a-InGaZnO4 (cooling rate 270 K/ps), O atom (bonded to 2 In and 1 Ga at 2.01 to 2.23 Å), defect-free, quenched sample 6
functional: LAK on r2SCAN geometries
remark: such values missed their lab check; a learned potential made the glass
¹⁷O NMR quadrupolar coupling parameter C_Q: 1.43 MHz